DFT results

When tetragonal WNi3Zn2 in P4/mmm, No. 123 is calculated with LDA, the DOS within ~0.4 eV of EF is 0.538 states/eV per atom.
When tetragonal Rb2TeCl4I2 in I4/m, No. 87 is calculated with HSE06, the calculated minimum direct band gap is 2.856 eV and the hole conductivity effective mass (directional harmonic mean) is 1.369 m0.
We ran r²SCAN+rVV10 on GaNH2 in P3m1 and found that its mean atomic volume is 10 Å3/atom.
We ran LDA on tetragonal AlZr2Ti in P4/mmm, No. 123 (at the lattice parameters of MgZr2Ti) and found that its DOS within ~0.2 eV of EF is 1.190 states/eV per atom and its ⟨vF⟩ is 2.567 10⁵ m/s.